Crystal & Space group & Case & Theory & Remark & Residual resistivity in the dilute limit [μΩ cm per at.%] \\
\hline
Al$_2$Lu & No. 227 & nearest-neighbor V$_{Lu}$–O$_{i}$ pair & RPBE + defect scattering theory & not checked against measurements & 39.4 \\